First-principles data

a-InGaZnO4 (low density, 5.24 g/cc), Zn atom (bonded to 4 O; 3.94 Å from the defect) at interstitial H (charge -1; as a hydroxyl; nearest metals Zn at 2.5 Å, Ga at 2.7 Å, In at 2.9 Å, Ga at 3.3 Å and Ga at 3.6 Å) | HSE06 on r2SCAN geometries (remark: such values missed their lab check; a learned potential made the glass; metals trap two of the electrons, and in HSE06 such forms are almost never as stable as charge +1; includes a lasting rearrangement of the glass) | ⁶⁷Zn C_Q: 45.5 MHz